GGA-PBEsol predicts that MoCoGe (Pnma) (at 2 GPa) has an electronic density of states near the Fermi level (within about 0.4 eV) of 0.924 states/eV per atom. HSE gives ZrTiVN₄ (#36) an electronic density of states near the Fermi level (within about 0.4 eV) of 0.100 states/eV per atom. r²SCAN predicts that Sn₃GeSi₈ (#8) (-2.25% uniaxial deformation along [001], cell otherwise fixed) has an electronic density of states near the Fermi level (within about 0.4 eV) of 0.083 states/eV per atom, an E_strain of 4.978 meV atom⁻¹ and a longitudinal stress in uniaxial tension (+) or compression (−) of -2.764 GPa. vdW-DF2 predicts that YNi₄B (#191) (under 10 GPa) has an electronic density of states near the Fermi level (within about 0.4 eV) of 0.520 states/eV per atom.